DFT results

## B2 Rh5 Sc3 (P4/mbm)
r²SCAN results
highest phonon energy ħω_max: 78 meV

## Sc4C2SbSe (P-6m2)
PBEsol + spin-orbit coupling results
highest phonon energy ħω_max: 69 meV